An O atom (bonded to 1 In, 1 Ga and 2 Zn; 2.57 Å from the defect) at interstitial H (charge -1; as H on metal; nearest metals Ga at 1.5 Å, Zn at 2.7 Å, Ga at 2.8 Å, Ga at 3.0 Å and In at 3.0 Å) in low-density a-InGaZnO4 model with ρ = 5.24 g·cm⁻³ was studied in r2SCAN meta-GGA (remark: such values missed their lab check; a learned potential made the glass; usually not the lowest form at this charge), where its ¹⁷O C_Q equals -3.89 MHz and its asymmetry parameter of the nuclear quadrupole interaction equals 0.48.
Within r²SCAN+rVV10, the reaction O-SiMe3* + Si2Cl6 → O-Si(SiCl3)Cl2* + SiMe3Cl (inhibitor's displacement; following O-H* + SiMe3(NMe2) → O-SiMe3* + HNMe2; the grafted Si is bonded to one O of the surface; SiCl3 = trichlorosilyl) on α-cristobalite SiO2(101) with 4.9 Q3 silanols (single Si-OH) per nm² (1.63 nm² cell) is found to have a r(Si-O), bond formed, in the product geometry of 1.61 angstrom.
Within transition-state theory on rev-vdW-DF2//r²SCAN+rVV10, HfCl4 adsorbed on a full inhibitor layer of methanesulfonic acid (bound by MeSO3H → CH3SO3* + ½ H2; 5.7 per nm²) on Ru(0001) (clean surface) (1.57 nm² cell, gas at 10 Pa) (remark: not checked against measurements; with estimated vibrations) is found to have a log10 of the fractional coverage of physisorbed or chemisorbed intact molecules in equilibrium with the gas at 250 °C, not counting reactions of -0.4.
O-precovered Mo(110) (8.0 O per nm²) with adsorbed MoF4 (1.12 nm² cell) was studied in optB88-vdW//rev-vdW-DF2 (remark: the same calculation in rev-vdW-DF2 missed its lab check on clean surfaces; the layer rearranges into a higher form than its reference, and a lower one may exist), where its E_ads (negative if bound) equals -3.17 eV and its weakening of adsorption relative to the clean surface (positive if weaker) equals 1.17 eV.